Simulation summary

| compound | space group | system | theory | remark | surface energy γ [J/m^2] |
|---|---|---|---|---|---|
| ordered Cd₀.₅Zn₀.₅S₀.₇₅Te₀.₂₅ | R3m | (112̄0) facet, film thickness 4.0 Å | r2SCAN meta-GGA | - | 0.2 |
| Co₂Al | Cmmm | (100) facet, film thickness 8.0 Å | r2SCAN meta-GGA | doubtful: it includes the strain energy of another functional's geometry | 2.3 |